formula  system  theory  remark  ¹⁷O C_Q [MHz]
In-Ga-O in the amorphous phase (In:Ga at. ratio 1:5)  O atom (bonded to 3 Ga; 3.26 Å from the defect) at an O vacancy (charge 0; the missing O was bonded to 3 Ga; nearest metals Ga at 1.5 Å, Ga at 1.6 Å, Ga at 2.1 Å, Ga at 3.3 Å and Ga at 3.4 Å)  LAK on r²SCAN geometries  such values missed their lab check; a learned potential made the glass  4.63